Simulation summary

[r²SCAN+rVV10] LaAlO₃ in non-crystalline form, reaction La-O + H2 → La-H + H-O of one molecule with one La-O bond, at one 2.4 Å bond picked for a low transition state, with the attacked La bonded to 7 O, and the leaving O to 1 Al and 2 La at angles of 102° and 125° to the bond, at the transition state (remark: a learned potential made the glass): Bader charge on the attacked La atom = 2.18 e, atoms-in-molecules (AIM) net charge of the leaving oxygen = -1.47 e, AIM charge on the attacking hydrogen atom from the reactant molecule = -0.33 e, Bader charge q(H) of the transferred atom = 0.27 e
[r²SCAN+rVV10] amorphous La2Si2O7, reaction La-O + HCl → La-Cl + H-O of one molecule with one La-O bond, at one 2.64 Å bond picked as typical, with the attacked La bonded to 8 O, and the leaving O to 1 Si and 3 La at angles of 94°, 98° and 113° to the bond, before the molecule comes (remark: a learned potential made the glass): Bader charge on the attacked La atom = 2.22 e, atoms-in-molecules (AIM) net charge of the leaving oxygen = -1.56 e